{"compound": "the reaction RuCl2(CO)3* → RuCl(CO)3* + Cl* on Ru(0001) precovered with 7.9 CO per nm²", "system": "1.02 nm² cell", "method": "rev-vdW-DF2", "r(Ru···Cl) of the scissile bond in the transition structure [angstrom]": 3.24, "magnitude of the imaginary frequency at the transition state in the rigid-slab approximation [cm⁻¹]": 5, "transition-state net Bader charge of the adsorbate [e]": -0.84, "ZPE correction to the forward barrier [eV]": -0.01}